Calculated properties

Within DFT (PBEsol), PtCo2NiSi4 [Pm] is found to have a density ρ of 8.112 g cm⁻³, an avg. NN distance r_NN of 2.284 angstrom, an a-axis length of 5.190 angstrom, a unit cell dimension b of 3.290 angstrom, a lattice constant c of 5.802 angstrom and a ∠(a, c) of the conventional cell of 90.27 deg.

Ta4NbHfC4 [C2/m] was studied in DFT (PBE), where its density ρ equals 13.18 g cm⁻³, its avg. NN distance r_NN equals 2.197 angstrom, its a-axis length equals 15.20 angstrom, its unit cell dimension b equals 3.171 angstrom, its lattice constant c equals 5.494 angstrom and its ∠(a, c) of the conventional cell equals 96.92 deg.

Within DFT (PBE), NiFe [Pm-3m] is found to have a density ρ of 8.149 g cm⁻³, an avg. NN distance r_NN of 2.475 angstrom, an a-axis length of 2.858 angstrom and a minimum nearest-neighbour distance for Ni of 2.475 angstrom. Measurements on NiFe (tetrataenite, P4/mmm) find a density of 8.275 g/cm³ (calculated from cell).

Within DFT (PBE), ordered Hf0.5Zr0.5N [P-3m1] (P-3m1 configuration, 25% heteroatomic pairs) is found to have a density ρ of 10.38 g cm⁻³ and an avg. NN distance r_NN of 2.278 angstrom.

Within DFT (PBEsol), CuSb4 [Ccce] is found to have a density ρ of 7.541 g cm⁻³, an avg. NN distance r_NN of 2.676 angstrom, an a-axis length of 6.153 angstrom, a unit cell dimension b of 12.22 angstrom, a lattice constant c of 6.447 angstrom and an avg. NN distance at the Sb site (9 neighbors) of 3.168 angstrom.

Pd3Sb [I-4] was studied in DFT-LDA, where its density ρ equals 11.27 g cm⁻³, its avg. NN distance r_NN equals 2.608 angstrom, its a-axis length equals 10.16 angstrom, its lattice constant c equals 5.036 angstrom and its avg. NN distance at the Sb site (9 neighbors) equals 2.640 angstrom.

Within DFT (PBE), fcc W is found to have a density ρ of 18.54 g cm⁻³, an avg. NN distance r_NN of 2.856 angstrom, an a-axis length of 4.039 angstrom and an avg. NN distance at the W site (12 neighbors) of 2.856 angstrom. In the lab, W (Im-3m) shows a density of 19.3 g/cm³ (bulk). In the lab, W (cubic close packed, Fm-3m) shows a = 4.17 Å (film, evaporated on to cold surface).

Within r2SCAN meta-GGA, CaZnO2 [R3m] is found to have a density ρ of 3.925 g cm⁻³, an avg. NN distance r_NN of 2.028 angstrom, an a-axis length of 3.451 angstrom, a lattice constant c of 16.91 angstrom and an avg. NN distance at the Ca site (4 neighbors) of 2.189 angstrom.

GaAs (ε_[110] = +3%, uniaxial) was studied in DFT (PBE), where its density ρ equals 4.926 g cm⁻³, its avg. NN distance r_NN equals 2.499 angstrom, its minimum first-shell distance around As equals 2.499 angstrom, its distance from As to its farthest first-shell neighbor equals 2.525 angstrom and its mean transverse normal strain equals -0.656 %. Experiment gives unstrained GaAs (cubic, F-43m) a density of 5.32 g/cm³ (298 K).

In2PBi [P3m1] was studied in DFT (PBEsol), where its density ρ equals 6.244 g cm⁻³, its avg. NN distance r_NN equals 2.646 angstrom, its a-axis length equals 4.425 angstrom, its lattice constant c equals 7.366 angstrom and its avg. NN distance at the Bi site (4 neighbors) equals 2.849 angstrom.

Within DFT (PBEsol), P2MnFeO6 [R3m] is found to have a density ρ of 3.196 g cm⁻³, an avg. NN distance r_NN of 1.674 angstrom, an a-axis length of 5.531 angstrom, a lattice constant c of 15.81 angstrom and an avg. NN distance at the P site (3 neighbors) of 1.607 angstrom.

A15 V3Ir [Pm-3n] was studied in DFT (PBE), where its density ρ equals 10.48 g cm⁻³, its avg. NN distance r_NN equals 2.461 angstrom, its a-axis length equals 4.781 angstrom and its avg. NN distance at the Ir site (12 neighbors) equals 2.673 angstrom. When it is measured, a = 4.785 Å (Cr3Si type).